At the HSE06-D3(BJ)//r2SCAN+rVV10 level, the reaction Si-H* + SiH3Me → Si-SiH2Me* + H2 (SiH3Me = methylsilane) on Si(110):H with one Si–H bond per top-layer atom (cell footprint 1.25 nm²) (remark: r2SCAN+rVV10 missed its lab check on barriers; a lower path may exist) shows an activation barrier (from the adsorbed state) of 2.45 eV and a transition-state energy (relative to the separated reactants) of 2.17 eV.